Calculated properties

According to r2SCAN, Cu$_{2}$SrSnSe$_{4}$ in I-42m, no. 121 has a volume of 25.2 Å³/atom. According to r2SCAN, Ti$_{5}$Co$_{2}$ in C2/c, no. 15 (+2% [010] uniaxial strain) has a volume of 15.3 Å³/atom. According to PBEsol, CrS in P6$_{3}$/mmc, no. 194 (+2.4% biaxial strain parallel to (0001)) has a lattice constant a of 3.374 Å, a lattice constant c of 5.556 Å, a density of 5.095 g/cm³, a mean distance to the nearest neighbour of 2.393 Å, a shortest distance from Cr to its first shell of neighbours of 2.393 Å and a longest distance from Cr to its first shell of neighbours of 2.393 Å. In the lab, unstrained CrS (NiAs type, P63/mmc) shows a = 3.46, c = 5.76 Å (composition may deviate from nominal). In the lab, unstrained CrS (hexagonal, P63/mmc) shows a density of 4.85 g/cm³. According to r2SCAN+rVV10, YNiCu in Pmma, no. 51 (+2% biaxial strain parallel to (100)) has a density of states within about 0.2 eV of the Fermi level of 0.595 states/eV per atom, an energy relative to the unstrained cell of 3.736 meV/atom and a mean in-plane stress, positive in tension of 1.741 GPa. At the PBEsol+DMFT level, L10 TiIr (-1.6% [001] uniaxial strain) shows a largest lasting moment of a d shell in the paramagnet of 0.144 μB, a largest instantaneous moment of a d shell of 1.572 μB and a mass enhancement of the quasiparticles of 1.126. At the evGW0@r2SCAN level, BeCdSiO$_{4}$ in I-4, no. 82 (lattice parameters set to BeCdGeO$_{4}$ values) shows a computed smallest direct gap of 5.699 eV. At the PBEsol level, BiSbO2Se in Cmmm (-2.25% biaxial strain in the (001) plane, other dimensions held) shows an energy relative to the unstrained cell of 12.89 meV/atom and a mean in-plane stress, positive in tension of -5.456 GPa. At the PET-MAD-S 1.6 (machine-learned potential) level, Ca$_{3}$ScAu$_{4}$ in P4/mmm, no. 123 shows a formation energy of -0.82 eV/atom. According to DD-r2SCANH, C$_{10}$H$_{16}$N$_{2}$O$_{3}$Te$_{4}$ in C2/c, no. 15 has a computed smallest direct gap of 3.474 eV. At the PBEsol level, Pt$_{2}$Pb$_{3}$ in P-3m1, no. 164 shows a lowest optical phonon at the zone centre (negative if imaginary) of 42.33 cm⁻¹. According to r2SCAN, Pd$_{2}$Cu$_{13}$ in P-1, no. 2 (+3% biaxial strain parallel to (001)) has a lattice constant a of 5.893 Å, a lattice constant b of 5.943 Å, a lattice constant c of 6.307 Å, a density of 9.441 g/cm³, a mean distance to the nearest neighbour of 2.498 Å and a shortest distance from Cu to its first shell of neighbours of 2.482 Å. According to r2SCAN, PdPt$_{2}$PTe in P2$_{1}$/m, no. 11 has a formation energy of -0.32 eV/atom. According to MACE-MPA-0 (machine-learned potential), Zr6OsNi in I4/mmm has a bulk modulus of 123 GPa. According to CHGNet 0.3.0 (machine-learned potential), CuPt-ordered Ga$_{2}$PAs (under 1 GPa) (remark: without LO-TO splitting) has a highest zone-center phonon frequency of 255 cm-1. At the SevenNet-l3i5 (machine-learned potential) level, Ti4AuIn3 in P4/mmm shows a bulk modulus of 106 GPa. According to sX-LDA, NaLiSc$_{2}$S$_{4}$ in P3m1, no. 156 has a computed band gap of 2.20 eV.